DFT results

formula, system, method, remark, result
an isolated pair of neutral Be and Xe atoms, "lowest electronic state found, relative to the separate atoms", scalar-relativistic CCSD(T), not checked against measurements, interaction energy (1 Å apart) 60.44 eV; interaction energy (1.1 Å apart) 42.85 eV; interaction energy (1.2 Å apart) 30.37 eV; interaction energy (1.3 Å apart) 21.50 eV; interaction energy (1.4 Å apart) 15.25 eV; interaction energy (1.5 Å apart) 10.90 eV
Li + Ne system (two neutral atoms in free space), "lowest-lying state found, measured from the free-atom dissociation limit", scalar-relativistic r²SCAN, not checked against measurements, interaction energy (2 Å apart) 0.179 eV; interaction energy (2.2 Å apart) 0.133 eV; interaction energy (2.4 Å apart) 0.101 eV; interaction energy (2.6 Å apart) 0.075 eV; interaction energy (2.8 Å apart) 0.052 eV
Li + V system (two neutral atoms in free space), "lowest-lying state found, measured from the free-atom dissociation limit", scalar-relativistic PBE0, not checked against measurements, interaction energy (2.2 Å apart) -0.600 eV
K + Bi system (two neutral atoms in free space), "lowest-lying state found, measured from the free-atom dissociation limit", scalar-relativistic ωB97M-V, "not checked against measurements; lacks spin-orbit coupling, which matters here", interaction energy (3 Å apart) -1.065 eV
He + Ti system (two neutral atoms in free space), "lowest-lying state found, measured from the free-atom dissociation limit", scalar-relativistic PBE0, not checked against measurements, interaction energy (0.05 Å apart) 8932.0 eV; interaction energy (0.07 Å apart) 5683.3 eV; interaction energy (0.1 Å apart) 3380.7 eV; interaction energy (0.125 Å apart) 2392.1 eV; interaction energy (0.15 Å apart) 1783.1 eV; interaction energy (0.2 Å apart) 1092.5 eV
an isolated pair of neutral Kr and In atoms, "lowest electronic state found, relative to the separate atoms", scalar-relativistic MP2, not checked against measurements, interaction energy (0.4 Å apart) 5064.1 eV; interaction energy (0.45 Å apart) 3564.0 eV; interaction energy (0.5 Å apart) 2580.5 eV; interaction energy (0.6 Å apart) 1469.5 eV; interaction energy (0.7 Å apart) 890.8 eV; interaction energy (0.8 Å apart) 545.9 eV
He + Ba system (two neutral atoms in free space), "lowest-lying state found, measured from the free-atom dissociation limit", scalar-relativistic Hartree-Fock, not checked against measurements, interaction energy (0.8 Å apart) 72.19 eV; interaction energy (0.9 Å apart) 48.60 eV; interaction energy (1 Å apart) 33.86 eV; interaction energy (1.1 Å apart) 24.25 eV; interaction energy (1.2 Å apart) 17.65 eV; interaction energy (1.3 Å apart) 12.91 eV
an isolated pair of neutral He and Te atoms, "lowest electronic state found, relative to the separate atoms", scalar-relativistic ωB97M-V, not checked against measurements, interaction energy (0.35 Å apart) 624.6 eV; interaction energy (0.4 Å apart) 445.1 eV; interaction energy (0.45 Å apart) 327.5 eV; interaction energy (0.5 Å apart) 247.8 eV; interaction energy (0.6 Å apart) 149.9 eV; interaction energy (0.7 Å apart) 93.08 eV
an isolated pair of neutral He and Hf atoms, "lowest electronic state found, relative to the separate atoms", scalar-relativistic ωB97M-V, "not checked against measurements; lacks spin-orbit coupling, which matters here", interaction energy (2 Å apart) 0.499 eV; interaction energy (2.2 Å apart) 0.359 eV; interaction energy (2.4 Å apart) 0.272 eV; interaction energy (2.6 Å apart) 0.206 eV; interaction energy (2.8 Å apart) 0.155 eV; interaction energy (3 Å apart) 0.097 eV
Li + Au system (two neutral atoms in free space), "lowest-lying state found, measured from the free-atom dissociation limit", scalar-relativistic LDA, not checked against measurements, interaction energy (0.4 Å apart) 743.4 eV; interaction energy (0.45 Å apart) 532.6 eV; interaction energy (0.5 Å apart) 389.4 eV; interaction energy (0.6 Å apart) 219.5 eV; interaction energy (0.7 Å apart) 130.2 eV; interaction energy (0.8 Å apart) 79.36 eV
K + Se system (two neutral atoms in free space), "lowest-lying state found, measured from the free-atom dissociation limit", scalar-relativistic Hartree-Fock, not checked against measurements, interaction energy (0.5 Å apart) 1221.8 eV; interaction energy (0.6 Å apart) 681.7 eV; interaction energy (0.7 Å apart) 419.0 eV; interaction energy (0.8 Å apart) 275.1 eV; interaction energy (0.9 Å apart) 185.1 eV; interaction energy (1 Å apart) 124.9 eV
Zn + Re system (two neutral atoms in free space), "lowest-lying state found, measured from the free-atom dissociation limit", scalar-relativistic r²SCAN, "not checked against measurements; lacks spin-orbit coupling, which matters here", interaction energy (1.6 Å apart) 11.48 eV; interaction energy (1.8 Å apart) 4.744 eV; interaction energy (2 Å apart) 1.672 eV; interaction energy (2.2 Å apart) 0.371 eV; interaction energy (2.4 Å apart) -0.026 eV; interaction energy (2.6 Å apart) -0.187 eV